With r²SCAN ΔSCF on r²SCAN+rVV10 geometries, we obtain for a surface Hf atom (bonded to 7 O; 1.5 Å below the adsorbate-free surface's top heavy atom) beside intact adsorbed SF6 on hydroxyl-covered monoclinic HfO₂(1̄11) with OH densities of 2.3 nm⁻² (terminal) and 2.3 nm⁻² (bridging) (at a coverage of 0.76/nm²) (remark: its lab check passed, but had no case like this; its calibration, in a metal, may not carry over; less sure for a transition metal in a compound) a core-level Hf 4f7/2 binding energy (from the vacuum level of the adsorbate-free surface, calibrated to one measured line) of 21.64 eV.